{"formula": "neutral Mg atom interacting with a neutral Te atom in vacuum", "case": "spin-polarized (unrestricted), lowest state found", "xc": "scalar-relativistic r2SCAN", "net number of unpaired electrons at 2.2 Å": 0.00, "net number of unpaired electrons at 2.4 Å": 0.00}
{"formula": "an isolated pair of neutral S and Ca atoms", "case": "lowest electronic state found, spin-unrestricted", "xc": "scalar-relativistic PBE0", "remark": "unlike r2SCAN's", "net number of unpaired electrons at 0.7 Å": 2, "net number of unpaired electrons at 1.1 Å": 0.00, "net number of unpaired electrons at 1.3 Å": 0.00}
{"formula": "neutral Na atom interacting with a neutral Mo atom in vacuum", "case": "spin-polarized (unrestricted), lowest state found", "xc": "scalar-relativistic LDA", "remark": "unlike r2SCAN's", "net number of unpaired electrons at 0.25 Å": 1}
{"formula": "neutral N atom interacting with a neutral Cd atom in vacuum", "case": "spin-polarized (unrestricted), lowest state found", "xc": "scalar-relativistic r2SCAN", "net number of unpaired electrons at 0.15 Å": 1, "net number of unpaired electrons at 0.2 Å": 1, "net number of unpaired electrons at 0.25 Å": 1, "net number of unpaired electrons at 0.3 Å": 1, "net number of unpaired electrons at 0.35 Å": 1, "net number of unpaired electrons at 0.4 Å": 1}
{"formula": "neutral F atom interacting with a neutral Mo atom in vacuum", "case": "spin-polarized (unrestricted), lowest state found", "xc": "scalar-relativistic CCSD(T)", "remark": "unlike r2SCAN's", "net number of unpaired electrons at 1.4 Å": 3}
{"formula": "neutral N atom interacting with a neutral Co atom in vacuum", "case": "spin-polarized (unrestricted), lowest state found", "xc": "scalar-relativistic CCSD(T)", "remark": "unlike r2SCAN's", "net number of unpaired electrons at 1.2 Å": 0.00, "net number of unpaired electrons at 1.3 Å": 0.00, "net number of unpaired electrons at 1.4 Å": 0.00}
{"formula": "neutral Si atom interacting with a neutral Ta atom in vacuum", "case": "spin-polarized (unrestricted), lowest state found", "xc": "scalar-relativistic Hartree-Fock", "remark": "unlike r2SCAN's", "net number of unpaired electrons at 0.5 Å": 3, "net number of unpaired electrons at 2 Å": 3, "net number of unpaired electrons at 2.2 Å": 5}
{"formula": "neutral In atom interacting with a neutral Pb atom in vacuum", "case": "spin-polarized (unrestricted), lowest state found", "xc": "scalar-relativistic r2SCAN", "net number of unpaired electrons at 0.4 Å": 1, "net number of unpaired electrons at 0.45 Å": 1, "net number of unpaired electrons at 0.5 Å": 1, "net number of unpaired electrons at 0.6 Å": 3, "net number of unpaired electrons at 0.7 Å": 1, "net number of unpaired electrons at 0.8 Å": 1}